SnMnCrO6 (P312) / MACE-MPA-0 (machine-learned potential) (remark: without LO-TO splitting) / highest optical phonon frequency at Γ 642 cm^-1
tetragonal HgK2SiSe4 (I-42m, #121) / MACE-MPA-0+D3(BJ) (machine-learned potential) (remark: without LO-TO splitting) / highest optical phonon frequency at Γ 381 cm^-1
rhombohedral Cd6S5Se (R3m, #160) / Stillinger-Weber (force field) (remark: without LO-TO splitting) / highest optical phonon frequency at Γ 379 cm^-1
tetragonal magnesium iridium oxide MgIr2O6 (P-421m, #113) / MACE-MPA-0 (machine-learned potential) (remark: without LO-TO splitting) / highest optical phonon frequency at Γ 730 cm^-1